First-principles data

We ran r2SCAN+U on Li6La2Al6Ti2O19 (R-3) and found that its formation energy per atom is -3.02 eV per atom.